crystal  symmetry  method  formation energy [eV atom⁻¹]
ZrIr2Pt  P4/mmm  BEEF-vdW  -0.82